At the HSE06 level, indium substituting for tin in ScAgSn [P6₃mc] (site fraction 1/12) shows a density of states within about 0.4 eV of the Fermi level of 0.163 states/eV per atom.
According to PBEsol, La6Cu3Zn10In2Ga9 [P1] (middle pair) (remark: doubtful: the average over energy may be far from the value at the Fermi level itself, and can even change the other way) has a density of states within about 0.4 eV of the Fermi level of 0.392 states/eV per atom.
According to r2SCAN, tin substituting for arsenic in SrFeRhAs₂ [I4̄m2] (with 25% tin) has a density of states within about 0.4 eV of the Fermi level of 0.486 states/eV per atom.
According to r2SCAN, cadmium substituting for aluminum (7-fold site) in SrZn₂Al₅ [Immm] (site fraction 1/20) has a density of states within about 0.4 eV of the Fermi level of 0.250 states/eV per atom.
According to r2SCAN+rVV10, Sr2PtPd3 [R-3m] has a density of states within about 0.4 eV of the Fermi level of 0.423 states/eV per atom.
According to HSE12s, Nb₂Pd [P4/nmm] has a density of states within about 0.4 eV of the Fermi level of 0.675 states/eV per atom.
At the r2SCAN level, rhenium substituting for palladium in L12 FePd₃ (site fraction 1/24) (remark: doubtful) shows a density of states within about 0.4 eV of the Fermi level of 0.763 states/eV per atom, a spin polarisation near the Fermi level of -37.97 %, a net spin moment of the cell of 32.56 μB and a largest spin moment on one atom of 3.485 μB.
According to PBEsol, a neutral yttrium self-interstitial in YZnGa₂ [P4/mmm] (periodic cell with 32 atoms) has a density of states within about 0.4 eV of the Fermi level of 0.445 states/eV per atom.
According to PBEsol, La₂Ni₄GeP₃ [P4̄m2] has a density of states within about 0.4 eV of the Fermi level of 0.532 states/eV per atom.
According to r2SCAN+SOC, La substituting for Sr (13-fold site) in BaSr3Zn2 [P4mm] (1 in 12) has a density of states within about 0.4 eV of the Fermi level of 0.858 states/eV per atom.
At the LDA (VWN) level, NbWRh₂Ni₄ [Cmmm] shows a density of states within about 0.4 eV of the Fermi level of 0.933 states/eV per atom.
At the MS-PBEl level, Pd₈Cu₃ [C2/m] shows a density of states within about 0.4 eV of the Fermi level of 1.168 states/eV per atom.